Within WC, Mg2Zn2S3Te in P3m1 (remark: doubtful: the gap is so narrow that the bands may be crossed or inverted) is found to have a calculated lowest direct bandgap of 0.116 eV.